DFT results

When CaAg6Si2 [P4/mmm, no. 123] is calculated with PBEsol (remark: doubtful), the transverse sound velocity vt of the polycrystalline aggregate is 2.202 km/s and the θD^el is 281.0 K.
We ran LDA on La2FeTe [R-3m, no. 166] (remark: doubtful: it includes the strain energy of another functional's geometry) and found that its ΔEf is -0.3 eV/atom.
When Sb2Si3S9 [P63/m, no. 176] ((0001) plane strained biaxially by +1%) is calculated with HSE06+D3(BJ), the computed lowest direct band-gap energy E_dir is 2.881 eV.
In the lab, Si (Fd-3m) shows a shear modulus of 65 GPa and a Young's modulus of 162 GPa. When Si [Pm-3m] is calculated with LDA, the density of states within about 0.2 eV of the Fermi energy is 0.423 states/eV per atom, the Hill-averaged shear modulus GH is 27.35 GPa, the Hill Young's modulus EH is 75.33 GPa, the C11 is 209.7 GPa, the C12 is 48.74 GPa and the C44 is 10.55 GPa.
When Mg4Cd3Se5Te2 [R3m] is calculated with MS-PBEl, the density of states within about 0.4 eV of the Fermi energy is 0.091 states/eV per atom.
We ran r²SCAN on Cs4CdAs2 [R-3m, no. 166] and found that its ΔEf is -0.6 eV/atom.
When Sc5Ru4In [P4/mmm] is calculated with PBEsol, the density of states within about 0.2 eV of the Fermi energy is 0.625 states/eV per atom, the Hill-averaged shear modulus GH is 54.41 GPa, the Hill Young's modulus EH is 142.3 GPa, the C11 is 235.6 GPa, the C12 is 82.12 GPa and the C13 is 85.54 GPa.
We ran LDA on SrMg2NiF8 [P2/m] (spins parallel) and found that its net magnetization is 0.2 μ_B/atom.
We ran HISS+SOC on Sn4Si9C [Cm] (+1.6% uniaxial strain along [001]) and found that its average volume per atom is 22 Å3/atom.
When Be4ZnSe5 [I-4m2, no. 119] is calculated with PET-OMat-S+D3(BJ) (machine-learned potential) (remark: without LO-TO splitting), the top zone-centre optical mode is 600 1/cm.
As measured, GaSb0.25As0.75 (alloy, F-43m) has a band gap of 1.08 eV (film, 300 K, photoemission). When ordered GaSb0.25As0.75 [P63mc, no. 186] (at the lattice parameters of Ga4SbP3) is calculated with B3PW91, the computed VBM–CBM gap is 1.6 eV.
When MgAuAg [I4mm, no. 107] is calculated with HSE06 (remark: doubtful: it includes the strain energy of another functional's geometry), the ΔEf is -0.3 eV/atom.
We ran SevenNet-l3i5 (machine-learned potential) on MgZrAu [P-62m] and found that its min. optical phonon freq. at Γ (imag. as negative) is 46.23 1/cm.
We ran LDA on CsNpCuS3 [Cmcm, no. 63] ([010] axis strained uniaxially by +3%) and found that its density of states within about 0.4 eV of the Fermi energy is 1.055 states/eV per atom, its spin polarization around the Fermi energy is 99.94 %, its maximum atom-resolved spin moment is 2.851 μ_B, its E(ε) − E(0) is 2.959 meV atom⁻¹ and its applied uniaxial stress (σ > 0 for tension) is 1.339 GPa.
When Mn2Ga3 [P-3m1] (-1.2% biaxial strain in the (0001) plane) is calculated with PET-OMat-S (machine-learned potential), the average volume per atom is 15 Å3/atom.
We ran HSE06 on Nb3Pd4Si4 [Immm] and found that its density of states within about 0.4 eV of the Fermi energy is 0.386 states/eV per atom.
We ran MACE-MPA-0 (machine-learned potential) on C6H28N6S6Si2 [P-1, no. 2] and found that its Hill-averaged shear modulus GH is 5.73 GPa, its Hill Young's modulus EH is 15.42 GPa, its isotropic Poisson ratio (VRH) is 0.346, its longitudinal wave speed cL in a polycrystal is 4.285 km/s, its transverse sound velocity vt of the polycrystalline aggregate is 2.079 km/s and its θD^el is 309.9 K.
We ran PBEsol on Li2Ta2Se3S [P3m1] (remark: without LO-TO splitting) and found that its top zone-centre optical mode is 420 1/cm.
We ran mBEEF on Bi3SbSeTe5 [R3m, no. 160] ((0001) plane strained biaxially by +2%) and found that its computed lowest direct band-gap energy E_dir is 0.403 eV.
We ran PBEsol+SOC on IrMn [P4/mmm, no. 123] (+1.5% (001) biaxial strain, out-of-plane dimension fixed) and found that its computed VBM–CBM gap is 0.0 eV.
When Ba2PdS [Imma] is calculated with HSE12s, the computed VBM–CBM gap is 0.3 eV.
We ran OFR2 on PtIn3 [I4/mmm, no. 139] and found that its ΔEf is -0.1 eV/atom.
When SrGeH6 [R-3m, no. 166] is calculated with r²SCAN, the ρ is 3.353 g/cm^3, the average nearest-neighbor distance ⟨dNN⟩ is 1.779 angstrom, the a is 6.719 angstrom, the unit-cell edge length c is 6.319 angstrom and the average distance from the H site to its first coordination shell is 1.671 angstrom.
We ran MACE-MPA-0 (machine-learned potential) on Pb3O2Br2 [C2/m, no. 12] and found that its min. optical phonon freq. at Γ (imag. as negative) is -93.88 1/cm.
We ran PET-OMat-S (machine-learned potential) on AuAg2Sn4 [C2/m, no. 12] and found that its Hill-averaged shear modulus GH is 10.79 GPa, its Hill Young's modulus EH is 30.42 GPa, its isotropic Poisson ratio (VRH) is 0.410, its longitudinal wave speed cL in a polycrystal is 2.853 km/s, its transverse sound velocity vt of the polycrystalline aggregate is 1.113 km/s and its θD^el is 129.9 K.
When Ba3Nb2SnO9 [P-3m1] (-1% biaxial strain in the (10-10) plane) is calculated with LDA, the density of states within about 0.4 eV of the Fermi energy is 0.280 states/eV per atom.
When HfPtS3Te [P3m1, no. 156] ([0001] axis strained uniaxially by +4.5%) is calculated with rev-vdW-DF2, the average volume per atom is 24 Å3/atom.
When Gd2AgZn [P4/mmm] (+2% biaxial strain in the (001) plane) is calculated with PBEsol+U, the net magnetization is 3.7 μ_B/atom.
When CaCoPdGe2 [I-4m2, no. 119] is calculated with r²SCAN, the density of states within about 0.2 eV of the Fermi energy is 0.459 states/eV per atom, the spin polarization around the Fermi energy is 4.46 %, the Hill-averaged shear modulus GH is 47.52 GPa, the Hill Young's modulus EH is 122.0 GPa, the C11 is 162.4 GPa and the C12 is 40.51 GPa.
We ran PET-OMat-S (machine-learned potential) on RuRh3Co2 [P3m1, no. 156] and found that its average volume per atom is 13 Å3/atom.
When RbPrSe2 [R-3m, no. 166] (at a pressure of 1 GPa) is calculated with HSE06, the computed VBM–CBM gap is 0.0 eV.
We ran PBEsol on Ca2TiO4 [P4122, no. 91] ([001] axis strained uniaxially by +1%) and found that its average volume per atom is 13 Å3/atom.